Computed values

compound  space group  system  theory  result
Ba3GeO5  I4/mcm  temperature: 300  PET-OMAD, anharmonic (SCPH), on a structure that the potential relaxed and DFT didn't  lowest static frequency in the superlattice at 300 K by SCPH in a learned potential -45 cm⁻¹; static frequency of the softest mode that doubles the cell at 300 K by SCPH in a learned potential -45 cm⁻¹; anharmonicity σ, with zero-point motion, at 300 K by SCPH in a learned potential 0.26; temperature from which it is stable by SCPH in a learned potential 1240 K; anharmonicity σ, without zero-point motion, at 300 K by SCPH in a learned potential 0.26
ordered Ba0.75Sr0.25O  Pm-3m  temperature: 300  PET-MAD, anharmonic (SCPH), on a structure that the potential relaxed and DFT didn't  lowest static frequency in the superlattice at 300 K by SCPH in a learned potential 40 cm⁻¹; static frequency of the softest mode that doubles the cell at 300 K by SCPH in a learned potential 60 cm⁻¹; static frequency of the lowest optical mode at Γ, if it's polar, at 300 K by SCPH in a learned potential 61 cm⁻¹; anharmonicity σ, with zero-point motion, at 300 K by SCPH in a learned potential 0.35; vibrational free energy at 300 K by SCPH in a learned potential -25.0 meV per atom; temperature from which it is stable by SCPH in a learned potential 0.0 K
Cu8In4Al4Te15S  P1  temperature: 300  PET-OMAD, anharmonic (SCPH), on a structure that the potential relaxed and DFT didn't  lowest static frequency in the superlattice at 300 K by SCPH in a learned potential 27 cm⁻¹; static frequency of the softest mode that doubles the cell at 300 K by SCPH in a learned potential 27 cm⁻¹; static frequency of the lowest optical mode at Γ, if it's polar, at 300 K by SCPH in a learned potential 38 cm⁻¹; anharmonicity σ, with zero-point motion, at 300 K by SCPH in a learned potential 0.28; vibrational free energy at 300 K by SCPH in a learned potential -44.1 meV per atom; temperature from which it is stable by SCPH in a learned potential 0.0 K
AgLa5S8  I-4  temperature: 300  PET-MAD, anharmonic (SCPH), on a structure that the potential relaxed and DFT didn't  lowest static frequency in the superlattice at 300 K by SCPH in a learned potential 22 cm⁻¹; static frequency of the softest mode that doubles the cell at 300 K by SCPH in a learned potential 22 cm⁻¹; static frequency of the lowest optical mode at Γ, if it's polar, at 300 K by SCPH in a learned potential 25 cm⁻¹; anharmonicity σ, with zero-point motion, at 300 K by SCPH in a learned potential 0.29; vibrational free energy at 300 K by SCPH in a learned potential -34.2 meV per atom; temperature from which it is stable by SCPH in a learned potential 10 K